DFT results

| compound | case | method | remark | Hf 4f7/2 BE (vs. E_vac of the adsorbate-free surface, one-point calibration to experiment) [eV] |
|---|---|---|---|---|
| pristine monoclinic HfO₂(-111) | surface Hf atom (bonded to 6 O and H; 1.4 Å below the adsorbate-free surface's top heavy atom; one of 3 alike) beside intact adsorbed Si2H6, adsorbate coverage of 0.76 per nm² | PBEsol ΔSCF on r²SCAN+rVV10 geometries | its lab check passed, but had no case like this; its calibration, in a metal, may not carry over; at best metastable, as a reacted form is lower; less sure for a transition metal in a compound | 21.23 |